According to DFT-PBEsol, Ti₂NbCN₂ in Imm2, no. 44 has a density of states within about 0.2 eV of the Fermi energy of 0.366 states/eV per atom.